Computed values

compound	space group	system	functional	remark	result
gas-phase insertion reaction of SiF2 with SiH3N(CH3)2 giving CH3N(CH3)SiH2SiHF2	-	-	ωB97X-D3(BJ)	-	first reactant's reacting Si–H bond length 1.49 angstrom; Mayer bond index for the Si-H bond that reacts in the first reactant 0.95; q_Hirshfeld(Si) in the first reactant 0.34 e
(111)-oriented silicon in which every top surface atom carries one H atom	-	etch step (*Si)GeH2Cl → *SiH + GeHCl(g) (GeHCl leaving), 1.15 nm² surface cell	HSE06-D3(BJ)//r²SCAN+rVV10	r2SCAN+rVV10 missed its lab check on desorption	energy change on reaction to the separated products 1.82 eV
OH-terminated amorphous SiO2 (4.1 OH nm⁻²)	-	reaction [C5H13O2Si]* + Ru(chd)(CO)3 → [C5H13O2Si]Ru(chd)(CO)2* + CO (Ru(chd)(CO)3 = tricarbonyl(1,3-cyclohexadiene)ruthenium) at a full inhibitor layer of trimethoxy(propyl)silane (bound by Si(nPr)(OMe)3 + H* → SiC5H13O2* + CH4O; 2.8 per nm²), less one molecule per cell,, supercell area 1.45 nm², p_gas = 10 Pa	transition-state theory on rev-vdW-DF2//r²SCAN+rVV10	not checked against measurements; an unconfirmed saddle; one patch of a glass that a learned potential made; the slab has a lower form; with estimated vibrations	log10 of the first-order rate constant for reaction of the adsorbed species, in s⁻¹, at 250 °C -5.5
OH-terminated amorphous HfO2 (6.7 OH nm⁻²)	-	reaction [C6H5S]* + Hf(NMe2)4 → NMe2* + [C6H5S]Hf(NMe2)3 (Hf(NMe2)4 = tetrakis(dimethylamido)hafnium) at a full inhibitor layer of benzenethiol (bound by PhSH + OH* → C6H5S* + H2O; 4.2 per nm²), supercell area 1.19 nm², p_gas = 10 Pa	transition-state theory on optB88-vdW//r²SCAN+rVV10	not checked against measurements; from a constrained structure, not a true saddle; one patch of a glass that a learned potential made; with estimated vibrations	log10(net TOF / s⁻¹) at 150 °C, without competing reactions -26.5; log10(net TOF / s⁻¹) at 250 °C, without competing reactions -22.9; log10(net TOF / s⁻¹) at 350 °C, without competing reactions -20.5
gas-phase reaction LaCp2Cl → LaCp2 + Cl	-	-	a collision-limit estimate on r²SCAN-D4//PBE0-D3(BJ)	not checked against measurements	upper limit of log10 k∞ (k∞ in s⁻¹) at 200 °C -42.0; upper limit of log10 k∞ (k∞ in s⁻¹) at 300 °C -32.0; upper limit of log10 k∞ (k∞ in s⁻¹) at 400 °C -24.9
the gas-phase dissociative ionization e⁻ + GaH2(OiPr) → GaH(OiPr) + H⁺ + 2 e⁻	-	-	B2GP-PLYP-D3(BJ)//ωB97X-D3(BJ)	not checked against measurements	thermodynamic threshold energy at 0 K 16.88 eV
isolated system of one neutral nickel atom and one neutral bismuth atom	-	spin-polarized (unrestricted), lowest state found	scalar-relativistic MP2	unlike r2SCAN's	number of excess majority-spin electrons at a distance of 1.2 Å 3; number of excess majority-spin electrons at a distance of 1.5 Å 1
adsorbed acetylacetonato complex RuO(acac) on Ru(10-11)	-	acac: acetylacetonate	rev-vdW-DF2	-	shortest Ru-Ru bond length at the adsorbate/surface interface 2.46 angstrom; d(C_ads–Ru_surf), shortest 2.15 angstrom; d(O_ads–Ru_surf), shortest 2.04 angstrom; longest intra-adsorbate C-C bond length 1.51 angstrom; longest Ru-O bond length in the adsorbate 2.13 angstrom; longest C-O bond length in the adsorbate 1.38 angstrom
the reaction CH3CH2CH2CH3* → CH3CH2CH2CH2* + H* on Al-terminated θ-CuAl2(001)	-	-	harmonic transition-state theory on rev-vdW-DF2	this method missed its lab check on barriers	log10 kf(200 °C) in s⁻¹ -1.8; log10 kf(300 °C) in s⁻¹ 0.6; log10 kf(400 °C) in s⁻¹ 2.3; log₁₀(k_−1/s⁻¹), reverse step, per site with θ = 1 for each reacting adsorbate, T = 300 °C 3.0; log10 of the reactive sticking coefficient at 300 °C -11.9
gas-phase dissociative ionization e⁻ + HfMe(OMe) → Hf(OMe)⁺ + CH3 + 2 e⁻	-	-	PBE0-D3(BJ)//ωB97X-D3(BJ)	not checked against measurements	thermodynamic threshold energy at 0 K 8.99 eV
bare TiN(100) surface	-	reaction Ru(EtCp)2 → C14H17Ru* + H* (by C-H scission, on the surface's metal atoms; Ru(EtCp)2 = bis(ethylcyclopentadienyl)ruthenium) at a full inhibitor layer of bis(dimethylamino)dimethylsilane (bound by SiMe2(NMe2)2 → SiC4H12N* + C2H6N*; 1.1 per nm²), less one molecule per cell,, 1.78 nm² supercell	r²SCAN+rVV10	not checked against measurements	ΔE_rxn (separated reactants → adsorbed products) -1.38 eV
Ti3Rh5 intermetallic	#55	r²SCAN geometry, c < a < b setting	PBEsol + Boltzmann transport with a constant relaxation time	the same calculation in r2SCAN missed its lab check on Hall coefficients for a constant mean free path	low-field ordinary Hall constant at 295 K for a field applied along the a direction (positive if hole-like) 4.92 ×10⁻¹⁰ m³/C; normal Hall coefficient at 295 K (low field along b, negative for n-type conduction) 2.76 ×10⁻¹⁰ m³/C; weak-field ordinary Hall constant at 295 K for a c-axis field (positive if hole-like) 6.20 ×10⁻¹⁰ m³/C; 295 K ordinary Hall coeff. (low field, avg. over directions, − for electrons, + for holes) 4.62 ×10⁻¹⁰ m³/C
B-doped wurtzite GaN with B on 8.33% of cation sites	-	(0001) layer biaxially strained by -3%, one Ga44B4N48 quasirandom cell, no configurational averaging	r²SCAN+rVV10	-	Q_Bader(Ga), mean 1.67 e; Q_Bader(B), mean 2.23 e; Q_Bader(N), mean -1.72 e
AlN(10-10), with one NH2 on each top Al and one H on each top N	-	etch step *Al + *NH2 + HF(g) → *Al-F + NH3(g) (HF turning NH2 into NH3), 0.93 nm² cell	r²SCAN+rVV10	the saddle covers only a later part of the step	μ⊥(TS) − μ⊥(initial surface) per cell, positive toward the vacuum 0.04 e Å
C dangling bond (backed by three Si, a C adatom over a second-layer C) with added H near the interface of SiO2 on the polar faces of 4H-SiC (model 2)	-	0.4 Å into a-SiO2 from interface 1 (a-SiO2 on Si-face (0001) 4H-SiC)	TASK	one site in one model; a metastable level in HSE06; a lower structure may be missing; the defect moves or rebonds away from this site; the same calculation in HSE06 missed its lab check	+2/+1 CTL referenced to the 4H-SiC VBM 1.26 eV
one N atom replacing one O atom in amorphous In-Ga-Zn oxide (In:Ga:Zn atomic ratio 1:1:2)	-	site: O, original bond lengths: O–Zn 1.97 and 2.07 Å, O–In 2.13 and 2.29 Å	DD-PBE0	a learned potential made the glass; not checked against measurements, and a related check on crystals missed; one site in one model	reaction energy Er for occupying the vacant O site from ½N2 (charge state going from 0 to -1, electron chemical potential at the CBM, negative if downhill) -0.02 eV; reaction energy Er for occupying the vacant O site from ½N2 (charge state going from +2 to -1, electron chemical potential at the CBM, negative if downhill) -1.74 eV
O diffusion along the coincidence interface of Cu(111) with bcc Ta(110)	-	matched at 14:10 surface cells, rotated by 10.2°, Ta strained by 3.1% and -2.7%	RPBE	the same calculation in r2SCAN missed its lab check; an idealized interface	Em of interstitial O along [-101] 1.53 eV; Em of interstitial O along [1-21] 1.53 eV
Pd-doped Σ9 (114)[1-10] symmetric tilt grain boundary in bcc Mo	-	1 solute atom per 0.84 nm²	DFT (r2SCAN)	this method missed its lab check	ΔE_seg for the most stable segregation site, bulk Mo substitutional reference (negative = attractive) -1.10 eV
a-In–Ga–Zn–O with cation ratio In:Ga:Zn = 4:2:3	-	Zn atom (bonded to 4 O; to 5 O without the defect; 2.72 Å from the defect) at an O vacancy (charge +2; the missing O was bonded to 1 In, 1 Ga and 2 Zn; nearest metals Zn at 2.1 Å, In at 2.5 Å, Ga at 2.6 Å, Zn at 2.7 Å and Zn at 3.5 Å)	DFT (r2SCAN)	such values missed their lab check; a learned potential made the glass; includes a lasting rearrangement of the glass	⁶⁷Zn NMR quadrupolar coupling parameter C_Q 31.6 MHz; electric-field-gradient (EFG) asymmetry η 0.25
hydroxylated α-Al2O3(0001) with 15.3 bridging OH/nm²	-	reaction (O)2AlEt* + H2O → (O)2Al(OH)* + C2H6 (co-reactant's ligand exchange; following O-H* + AlEt3 → O-AlEt2* + C2H6 and then O-H* + O-AlEt2* → (O)2AlEt* + C2H6; the grafted Al is bonded to one Al, two O and one OH of the surface), 1.37 nm² surface cell	ωB97M-V//r²SCAN+rVV10	r2SCAN+rVV10 missed its lab check on barriers; a higher saddle may lie on the way; the saddle covers only a later part of the step	Ea from the adsorbed state 0.86 eV; ΔETS with reactants at infinite separation as reference 0.22 eV; ΔE‡_rev (adsorbed products) 1.45 eV
L10 PdZn	P4/mmm	-	r²SCAN + spin-orbit coupling	not checked against measurements	ballistic conductance per unit area across the (001) plane 0.919 ×10¹⁵ S/m²; ballistic conductance per unit area across the (100) plane 0.623 ×10¹⁵ S/m²; ballistic conductance per unit area across the (110) plane 0.534 ×10¹⁵ S/m²; ballistic conductance per unit area across the (101) plane 0.698 ×10¹⁵ S/m²; ballistic conductance per unit area across the (111) plane 0.661 ×10¹⁵ S/m²; mean ballistic G/A, averaged over all planes 0.684 ×10¹⁵ S/m²
zirconium nitride ZrN	#225	H randomly substituted for N, concentration 12% on the nitrogen sublattice, 5.8 per 100 sites overall	r²SCAN on PBEsol geometries	-	estimated relative weight of Zr states in the Fermi-level PDOS 85 %; estimated relative weight of N states in the Fermi-level PDOS 15 %; estimated relative weight of H states in the Fermi-level PDOS 0.0 %
NH2OH + Ga(OH)2(NHGa(OH)2(H2O))(H2O) = Ga(OH)2(ONH2)(H2O) + Ga(OH)2(NH2)(H2O) (aqueous, left to right)	-	1 M undissociated species in pure water, implicit solvent only	r²SCAN-D4/SMD//B3LYP-D4	checked against only a few measurements	reaction free energy at 25 °C -35.5 kJ mol⁻¹
3C-SiC	-	pair made of a nitrogen-for-carbon substitution and a carbon vacancy (N_C–V_C), energetically preferred configuration in each charge state	DD-r²SCAN	not checked against measurements	charge-state transition level (0/+) referenced to the VBM 1.99 eV; ∂(ε(+1/0) − E_VBM)/∂P 15 meV/GPa; rate of change with pressure of EC − ET for the (+1/0) level -17 meV/GPa